a free-standing (001) film of 10 cation layers cut from rutile (P42/mnm) TiO2 (2×2 cell, with 12 H2O taken up on each face per 84 Å² cell) was studied in LDA on r²SCAN+rVV10 geometries (remark: not checked against measurements; these methods wrongly put other TiO2 phases below rutile), where its energy relative to the bulk rutile (P42/mnm) phase and free H2O at 0 K equals -414.6 meV per cation.